Simulation summary

Compound & Functional & Shortest adsorbate-to-substrate C–Ru bond distance [Å] & Shortest adsorbate-to-substrate O–Ru bond distance [Å] & Longest C-C bond length in the adsorbate [Å] & Length of the C–O bond in the adsorbed state [Å] \\
\hline
CH$_3$C(CH$_2$)(O)C(CH)CH$_2$* on Ru(10$\bar{1}$1) & rev-vdW-DF2 & 2.03 & 2.04 & 1.54 & 1.46 \\